Simulation summary

amorphous InGaZnO4 (cooled at 270 K/ps), H atom (neighbours Ga at 1.58 Å (which has 3 O); nearest O at 2.64 and 2.71 Å) at an O vacancy holding one H (charge -1; as H on metal; the missing O was bonded to 2 In and 2 Ga; nearest metals Ga at 2.1 Å, In at 2.4 Å, Ga at 2.4 Å, In at 2.8 Å and In at 3.2 Å); LAK on r2SCAN geometries (remark: such values missed their lab check, which had only other elements; a learned potential made the glass; it may ionize in a larger cell; metals trap two of the electrons, and in HSE06 such forms are almost never as stable as charge +1; includes a lasting rearrangement of the glass); electric quadrupole coupling constant C_Q of the ²H nucleus 0.072 MHz; asymmetry ηQ of the quadrupole coupling tensor 0.10
amorphous 1:1:2 indium-gallium-zinc oxide, H atom (of a hydroxyl; nearest O at 0.966 and 2.81 Å; its O has Zn at 2.05 Å (which has 5 O), Zn at 2.06 Å (4 O), In at 2.37 Å (5 O)) at interstitial H (charge +1; as a hydroxyl; nearest metals Zn at 2.5 Å, Zn at 2.6 Å, In at 2.8 Å, Zn at 2.8 Å and Zn at 2.9 Å); DFT-r2SCAN (remark: such values missed their lab check, which had only other elements; a learned potential made the glass); electric quadrupole coupling constant C_Q of the ²H nucleus 0.307 MHz; asymmetry ηQ of the quadrupole coupling tensor 0.01
bare Ru(0001) versus methylated amorphous SiO2 (a model of SiOCH), with 2.8 Si-CH3 and 1.4 OH per nm², initial uptake of tricarbonyl(trimethylenemethane)ruthenium after the inhibitor (dimethylamino)trimethylsilane (100 Pa; a layer with a one-molecule gap in each cell wherever it stays, which leaves SiOCH with none), P_prec = 10 Pa; transition-state theory on optB88-vdW//r2SCAN+rVV10 (no better than guessing on published processes) (remark: r2SCAN+rVV10 missed its lab check on sticking probabilities; first steps on ideal surfaces, not a film's selectivity; one patch of a glass that a learned potential made; the limits are for a further step that takes 1 s or no time; the slab may have a lower form; this approach missed its lab check on selectivity; uptake on Ru(0001) may be too high; uptake on SiOCH may be too low); lower bound on the uptake rate on Ru(0001) relative to that on SiOCH at 250 °C, as log10 7.5; lower bound on the uptake rate on Ru(0001) relative to that on SiOCH at 350 °C, as log10 7.0; upper end of the range of log10(rate on Ru(0001) / rate on SiOCH) for uptake at 250 °C 9.1; upper end of the range of log10(rate on Ru(0001) / rate on SiOCH) for uptake at 350 °C 10.5
SrRu4Sb12 (Im-3), r2SCAN structure; DFT-HSE06; G/A (ballistic) across (001) 0.113 ×10¹⁵ S/m²; G/A (ballistic) across (110) 0.117 ×10¹⁵ S/m²; G/A (ballistic) across (111) 0.118 ×10¹⁵ S/m²
baddeleyite-type HfO2, complex of N incorporated on the O sublattice and N incorporated on the O sublattice (NO–NO), charge +3, spin 1/2, on the O site with 3 Hf at a mean 2.08 Å and the O site with 3 Hf at a mean 2.08 Å, about C1 symmetry, nucleus: Hf with 5 O at 2.00 to 2.11 Å and 2 N at 2.28 to 2.33 Å, 2.28 Å from the atom with the most spin; PBEsol on HSE06 geometries; ∫(ρ↑ − ρ↓) dV over the atom's Voronoi cell 0.078 electrons
zinc-blende AlAs (F-43m), Er on Al's site, in the growth that favours it most, with chemical potentials relative to the elements of -3.52 eV for Er and -1.25 eV for Al; r2SCAN with HSE06 band edges (remark: the guest's 4f shell is frozen; not checked against measurements); E_f(q = 0, EF = E_VBM) 2.05 eV; formation energy ΔEf with the Fermi level at the center of the bandgap 2.05 eV
pristine Ru(0001), reaction HfCp(NMe2)3 → Hf(C5H5)(NMe2)2* + NMe2* (HfCp(NMe2)3 = (cyclopentadienyl)tris(dimethylamido)hafnium) at a full inhibitor layer of benzenethiol (bound by PhSH → C6H5* + S* + ½ H2; 1.9 per nm²), surface cell area 1.57 nm², p = 10 Pa; transition-state theory on optB88-vdW//r2SCAN+rVV10 (remark: not checked against measurements; from a constrained structure, not a true saddle; the inhibitors move aside, over an unknown barrier; with estimated vibrations); log10 of the forward rate constant from the adsorbed state (s⁻¹) at 250 °C -6.8
surface-bound BH on the (110) facet of tungsten, simulation cell of 1.14 nm² in the surface plane; rev-vdW-DF2 (remark: lies above a mixture of thinner and denser layers in rev-vdW-DF2); mean formation energy per adsorbate at 2.6 per nm², against BH3(g) and H2(g) -2.07 eV; mean formation energy per adsorbate at 10.5 per nm², against BH3(g) and H2(g) -2.02 eV